dissociative electron ionisation of an isolated Sb(CF3)2 molecule into Sb(CF3)⁺, neutral CF3 and 2 outgoing electrons by ωB97M-V//ωB97X-D3(BJ) (remark: not checked against measurements) → thermodynamic threshold energy at 0 K 11.22 eV
SnH2I + H⁺ + 2e⁻ channel in the electron ionization of gas-phase SnH3I by ωB97M-V//ωB97X-D3(BJ) (remark: not checked against measurements) → thermodynamic threshold energy at 0 K 16.54 eV
the gas-phase dissociative ionization e⁻ + ZrCl4(py) → ZrCl4 + pyridine⁺ + 2 e⁻, py: pyridine by B2GP-PLYP-D3(BJ)//ωB97X-D3(BJ) (remark: not checked against measurements) → thermodynamic threshold energy at 0 K 10.20 eV
dissociative electron ionisation of an isolated Fe(NO)2 molecule into Fe(NO)⁺, neutral NO and 2 outgoing electrons by B2GP-PLYP-D3(BJ)//ωB97X-D3(BJ) (remark: not checked against measurements) → thermodynamic threshold energy at 0 K 9.42 eV
gas-phase dissociative electron attachment e⁻ + c-C4H7F → C4H7⁻ (SMILES [CH]1CCC1) + F, parent molecule: fluorocyclobutane by ωB97M-V//ωB97X-D3(BJ) (remark: not checked against measurements) → thermodynamic threshold energy at 0 K 5.11 eV
gas-phase ion-pair formation e⁻ + GeEt3Cl → GeEt3⁺ + Cl⁻ + e⁻ by PBE0-D3(BJ)//ωB97X-D3(BJ) (remark: not checked against measurements) → thermodynamic threshold energy at 0 K 6.99 eV
gas-phase DEA channel Co(NH2)2 + e⁻ → Co(NH2)⁻ + NH2 by B2GP-PLYP-D3(BJ)//ωB97X-D3(BJ) (remark: not checked against measurements) → thermodynamic threshold energy at 0 K 2.72 eV
gas-phase ion-pair formation e⁻ + SeHEt → SeH⁻ + C2H5⁺ + e⁻ by CCSD(T)//ωB97X-D3(BJ) (remark: not checked against measurements) → thermodynamic threshold energy at 0 K 8.58 eV
the gas-phase dissociative ionization e⁻ + HfCl3(StBu) → HfCl3 + StBu⁺ (rearranged) + 2 e⁻ by B2GP-PLYP-D3(BJ)//ωB97X-D3(BJ) (remark: not checked against measurements) → thermodynamic threshold energy at 0 K 10.44 eV
the gas-phase dissociative electron attachment e⁻ + MoS → Mo⁻ + S by B2GP-PLYP-D3(BJ)//ωB97X-D3(BJ) (remark: not checked against measurements) → thermodynamic threshold energy at 0 K 3.20 eV
gas-phase dissociative ionization e⁻ + SnMe2(NMe2) → SnMe2 + NMe2⁺ + 2 e⁻ by PBE0-D3(BJ)//ωB97X-D3(BJ) (remark: not checked against measurements; a ground state's spin is unsure; the ion is taken intact, though it has a lower isomer) → thermodynamic threshold energy at 0 K 10.25 eV
CH3OCHF + F⁺ + 2e⁻ channel in the electron ionization of gas-phase CHF2OCH3, parent molecule: difluoromethyl methyl ether by B2GP-PLYP-D3(BJ)//ωB97X-D3(BJ) (remark: this method's mean absolute error is over its lab check's limit) → thermodynamic threshold energy at 0 K 22.58 eV